Within r²SCAN on r²SCAN+rVV10 geometries, a surface Ru atom (bonded to 9 Ru, and to W of the adsorbate; level with the adsorbate-free surface's top heavy atom) beside reacted W(NtBu)2(NMe2)2 (split into C10H24N3W (on Ru) and C2H6N (on Ru)) on bare Ru(0001) (coverage 0.63 per nm²) (remark: other products may be lower) is found to have an atoms-in-molecules (AIM) charge on Ru in the ground state of -0.18 e and a Bader charge of Ru with the core hole (hole charge included) of -0.46 e.